{"compound": "the gas-phase reaction Si(OCH3)3(CH2CH2CH3) + Si(OH)(CH3)(OSiH3)2 → Si(CH3)(OSiH3)2(OSi(OCH3)2(CH2CH2CH3)) + CH3OH", "system": "second reactant: a molecular model of a silanol beside a methyl; surface modeled: a low-k organosilicate", "method": "ωB97X-D3(BJ)", "Δ‡S at 298 K and 1 bar (singlet PES, referenced to separated reactants) [J/(mol K)]": -256.1, "ΔZPVE from the separated reactants to the singlet TS [kJ/mol]": 2.9}
{"compound": "Ar–Cu pair (neutral atoms, isolated)", "system": "spin-polarized (unrestricted), lowest state found", "method": "scalar-relativistic r²SCAN", "net unpaired electron count at an internuclear distance of 0.2 Å": 3, "net unpaired electron count at an internuclear distance of 0.25 Å": 1, "net unpaired electron count at an internuclear distance of 0.3 Å": 1, "net unpaired electron count at an internuclear distance of 0.35 Å": 1, "net unpaired electron count at an internuclear distance of 0.4 Å": 3, "net unpaired electron count at an internuclear distance of 0.45 Å": 3}
{"compound": "pristine (10-10)-oriented slab of wurtzite-phase ZnO", "system": "surface O atom (bonded to 3 Zn, and to Hf of the adsorbate; 0.1 Å below the adsorbate-free surface's top heavy atom) beside the adsorbed product of the step HfCl3* → HfCl2* + Cl* (earlier: HfCl4 dissociates at its bond to Cl), surface coverage 0.75 nm⁻²", "method": "HSE06 ΔSCF on r²SCAN+rVV10 geometries", "remark": "its lab check passed, but had no case like this; the product may have lower forms", "O 1s binding energy (referenced to the vacuum level of the adsorbate-free surface, calibrated to one measured line) [eV]": 535.08, "O 1s CLS relative to the substrate component [eV]": -0.29}
{"compound": "bare copper(111)", "system": "bis(cyclopentadienyl)cobalt adsorbed on a full inhibitor layer of butanethiol (bound by BuSH → C4H9S* + ½ H2; 6.1 per nm²), less one molecule per cell,, simulation cell cross-section 1.48 nm²", "method": "optB88-vdW//r²SCAN+rVV10", "remark": "not checked against measurements", "E_ads of the molecule (negative = bound) [eV]": -0.70}
{"compound": "[Ru(H2O)6]3+ + C2H7NO = [Ru(C2H7NO)(H2O)4]3+ + 2 H2O (aqueous)", "system": "ligand, in any protonation state: ethanolamine", "method": "PBE0-D3(BJ)/SMD//B3LYP-D4 with no outer waters", "remark": "the same calculation in ωB97M-V/SMD missed its lab check; the method's mean absolute error on like measurements is 8.8 log units", "log stability constant (log₁₀ K) at 25 °C": 16.8}
{"compound": "S_Rh at the Σ3 (111)[1-10] STGB in CsCl-type RhAl", "system": "one solute per 0.61 nm² of boundary area", "method": "RPBE", "remark": "not checked against measurements; the solute relaxes over 1 Å off that site", "minimum segregation energy over all sites, relative to a substitutional site in bulk RhAl (negative if bound) [eV]": -1.55}
{"compound": "gallium nitride (GaN)", "space_group": "No. 216", "system": "substitutional As on the Ga site at the (111) intrinsic stacking fault, in the q = 0 charge state", "method": "r2SCAN", "Bader charge on As at the site closest to the fault plane [e]": 1.34, "dNN(As), site closest to fault plane [Å]": 1.959, "Q_Bader(As), far from the fault [e]": 1.30, "shortest bond length of As in the bulk-like region away from the fault [Å]": 2.01, "relaxation volume far from the fault [Å3]": 7.3}
{"compound": "InGaZnO4 (R3m) with Sn on 25% of the Ga sites (3.1×10²¹ cm⁻³)", "system": "crystal with Ga and Zn in separate layers, periodic array of neutral dopants, at the undoped r2SCAN lattice, no spin-orbit coupling", "method": "HSE06 on r²SCAN geometries", "remark": "not checked against measurements", "number of free electrons per dopant atom": 1, "theoretical energy gap of the pure host crystal [eV]": 2.996}
{"compound": "an isolated pair of neutral Be and Ba atoms", "system": "lowest electronic state found, relative to the separate atoms", "method": "scalar-relativistic PBE0", "remark": "not checked against measurements", "energy relative to the separated atoms at R = 0.9 Å [eV]": 84.97, "energy relative to the separated atoms at R = 1 Å [eV]": 59.00, "energy relative to the separated atoms at R = 1.1 Å [eV]": 41.00, "energy relative to the separated atoms at R = 1.2 Å [eV]": 28.37, "energy relative to the separated atoms at R = 1.3 Å [eV]": 19.63, "energy relative to the separated atoms at R = 1.4 Å [eV]": 13.69}
{"compound": "SrTiO3 (perovskite, 8 f.u. cell, 4 Ca in place of Sr)", "system": "orthorhombic Pmm2, single special quasirandom structure, stress-free, pseudocubic axes a ≤ b ≤ c", "method": "r²SCAN+rVV10", "remark": "this method missed its lab check; the perovskite cell's tilts and polarity may come from its cation order; the cell is polar, so this may be a frozen ferroelectric's response; omits the quantum motion that keeps real SrTiO3 non-polar", "soft-mode wavenumber along a [1/cm]": 106, "soft phonon frequency for polarization along b [1/cm]": 55, "frequency of the c-polarised soft phonon [1/cm]": 109, "relative contribution of the soft mode to the lattice dielectric constant along a": 0.36, "soft-mode fraction of the ionic dielectric constant along b": 0.72, "soft-mode fraction of the ionic dielectric tensor component ε_ion,cc": 0.13}
{"compound": "bare ruthenium(0001)", "system": "reaction Ru(tmm)(CO)3 → Ru(tmm)(CO)2* + CO* (Ru(tmm)(CO)3 = tricarbonyl(trimethylenemethane)ruthenium) at a full inhibitor layer of benzenethiol (bound by PhSH → C6H5* + S* + ½ H2; 1.9 per nm²), simulation cell cross-section 1.57 nm²", "method": "rev-vdW-DF2//r²SCAN+rVV10", "remark": "not checked against measurements; the inhibitors move aside, over an unknown barrier; the top may be a constrained point on the way into the layer", "transition-state energy referenced to the reactants at infinite separation [eV]": 0.77, "change in transition-state energy due to the inhibitor (inhibited − uninhibited, most favorable site on each) [eV]": 4.11}
{"compound": "Be–Cl pair (neutral atoms, isolated)", "system": "spin-polarized (unrestricted), lowest state found", "method": "scalar-relativistic r²SCAN", "⟨S^2⟩ at 0.3 Å separation": 0.75, "⟨S^2⟩ at 0.35 Å separation": 0.75, "⟨S^2⟩ at 0.4 Å separation": 0.75, "⟨S^2⟩ at 0.45 Å separation": 0.75, "⟨S^2⟩ at 0.5 Å separation": 0.75, "⟨S^2⟩ at 0.6 Å separation": 0.75}